DFT results

[r²SCAN] tetragonal TbCoSi in P4/nmm, No. 129: Co–Si nearest-neighbor distance = 2.34 Å, Tb–Co nearest-neighbor distance = 2.87 Å
[r2SCAN+rVV10] triclinic AuSe4S2Br2 in P-1, No. 2: Se–S nearest-neighbor distance = 2.20 Å, Au–Se nearest-neighbor distance = 2.53 Å, Au–Br nearest-neighbor distance = 2.62 Å
[r2SCAN+rVV10] NaAgSbBr6 in P312: Sb–Br nearest-neighbor distance = 2.71 Å, Ag–Br nearest-neighbor distance = 2.82 Å, Na–Br nearest-neighbor distance = 2.95 Å
[r²SCAN] orthorhombic Nb12Pt3In in Pmmm, No. 47: nearest-neighbour spacing d(Nb–Nb) = 2.50 Å, Nb–Pt nearest-neighbor distance = 2.88 Å, Nb–In nearest-neighbor distance = 2.92 Å